First-principles data

Ti9Nb (P-6m2), -3% uniaxial strain along [0001]
functional: GFN1-xTB (tight binding)
elastic strain energy: 8.517 meV/atom
stress along the uniaxial loading direction (positive for tension): -5.806 GPa

rhombohedral Na₃Fe₃NiO₈ (R-3m, no. 166), (0001)-plane biaxial strain: +0.8%
functional: CHGNet 0.3.0 (machine-learned potential)
elastic strain energy: 0.580 meV/atom
mean in-plane normal stress in the tension-positive convention: 1.121 GPa

monoclinic NaGaSi₂O₆ (C2/c, no. 15), +2.25% uniaxial deformation along [100], cell otherwise fixed
functional: PBE
elastic strain energy: 2.674 meV/atom
stress along the uniaxial loading direction (positive for tension): 3.789 GPa

GeSiO4 (Cmmm), +1.2% uniaxial strain along [001]
functional: MACE-MPA-0 (machine-learned potential)
elastic strain energy: 1.866 meV/atom
stress along the uniaxial loading direction (positive for tension): 5.542 GPa

cubic Sn₅Ge₃ (P-43m, no. 215), (001)-plane biaxial strain: +1.2%
functional: MACE-MPA-0 (machine-learned potential)
elastic strain energy: 1.120 meV/atom
mean in-plane normal stress in the tension-positive convention: 0.486 GPa

orthorhombic Al₄PAs₃ (Amm2, no. 38), (001)-plane biaxial strain: -0.8%
functional: PBEsol
elastic strain energy: 1.034 meV/atom
mean in-plane normal stress in the tension-positive convention: -0.913 GPa

tetragonal In₄Ga₂Sb₃As₃ (P-4m2, no. 115), +3% uniaxial deformation along [110], cell otherwise fixed
functional: PBE
elastic strain energy: 5.234 meV/atom
stress along the uniaxial loading direction (positive for tension): 1.871 GPa

CaCu5-type LaCo5 (P6/mmm), -1% biaxial strain in the (0001) plane
functional: CHGNet 0.3.0 (machine-learned potential)
elastic strain energy: 1.519 meV/atom
mean in-plane normal stress in the tension-positive convention: -1.636 GPa

monoclinic ScInN₂ (Cm, no. 8), -3.6% uniaxial deformation along [100]
functional: PET-OMAD-S (machine-learned potential)
elastic strain energy: 12.36 meV/atom
stress along the uniaxial loading direction (positive for tension): -9.745 GPa

rhombohedral YSc₂InN₄ (R-3m, no. 166), (10-10)-plane biaxial strain: +1%
functional: PET-OMAD-S+D3(BJ) (machine-learned potential)
elastic strain energy: 2.848 meV/atom
mean in-plane normal stress in the tension-positive convention: 3.811 GPa

monoclinic Cd₄SSeTe₂ (Pm, no. 6), -0.5% uniaxial deformation along [010]
functional: PBE
elastic strain energy: 0.122 meV/atom
stress along the uniaxial loading direction (positive for tension): -0.203 GPa

AsSbSeTe₂, 2D sheet, isotropic in-plane strain of +3%
functional: PBEsol
elastic strain energy: 14.27 meV/atom
mean normal membrane stress (tension positive): 2.543 N/m

tetragonal Mn₆FeNi₇ (P4/mmm, no. 123), (001)-plane biaxial strain: -3%
functional: PBE
remark: doubtful
elastic strain energy: -1.017 meV/atom

orthorhombic copper diselenide (Pnnm, no. 58), (001)-plane biaxial strain: +1.6%
functional: PET-MAD-S 1.6 (machine-learned potential)
elastic strain energy: 3.315 meV/atom
mean in-plane normal stress in the tension-positive convention: 1.644 GPa

trigonal AgCuBr₂ (P3m1, no. 156), (0001)-plane biaxial strain: +1%
functional: PET-OMat-S (machine-learned potential)
elastic strain energy: 0.637 meV/atom
mean in-plane normal stress in the tension-positive convention: 0.381 GPa

monoclinic InGa₂Al₂N₅ (Cm, no. 8), +2.4% uniaxial deformation along [001]
functional: PBEsol
elastic strain energy: 3.128 meV/atom
stress along the uniaxial loading direction (positive for tension): 3.749 GPa

orthorhombic SnGeSi₂O₈ (Imm2, no. 44), (010)-plane biaxial strain: +2%
functional: rigid-ion Morse (force field)
elastic strain energy: 14.01 meV/atom
mean in-plane normal stress in the tension-positive convention: 11.23 GPa

rhombohedral Si₂GeSn (R3m, no. 160), +2.4% uniaxial deformation along [1-100]
functional: GFN1-xTB (tight binding)
elastic strain energy: 3.463 meV/atom
stress along the uniaxial loading direction (positive for tension): 1.808 GPa

PbSb2O6-type calcium metaantimonate (P-31m, no. 162), +0.75% uniaxial deformation along [1-100]
functional: SevenNet-0 (machine-learned potential)
elastic strain energy: 0.381 meV/atom
stress along the uniaxial loading direction (positive for tension): 1.180 GPa

low cristobalite (silicon dioxide), -1% uniaxial deformation along [001]
functional: PBE
elastic strain energy: 0.422 meV/atom
stress along the uniaxial loading direction (positive for tension): -0.457 GPa

orthorhombic AlGa₂N₃ (Cmc2₁, no. 36), +2.4% uniaxial deformation along [010]
functional: WC
elastic strain energy: 5.742 meV/atom
stress along the uniaxial loading direction (positive for tension): 6.920 GPa

cubic CuRu₂P₂I₂ (F-43m, no. 216), -0.5% uniaxial deformation along [111]
functional: PET-MAD-S 1.6 (machine-learned potential)
elastic strain energy: 0.037 meV/atom
stress along the uniaxial loading direction (positive for tension): -0.371 GPa

monoclinic Zr₂TiPdSi₄ (Pm, no. 6), (001)-plane biaxial strain: -1.2%
functional: PET-MAD-S 1.6 (machine-learned potential)
elastic strain energy: 3.497 meV/atom
mean in-plane normal stress in the tension-positive convention: -2.755 GPa

tetragonal Cd₂SSe (P-4m2, no. 115), (001)-plane biaxial strain: -3%
functional: PBEsol
elastic strain energy: 7.752 meV/atom
mean in-plane normal stress in the tension-positive convention: -1.495 GPa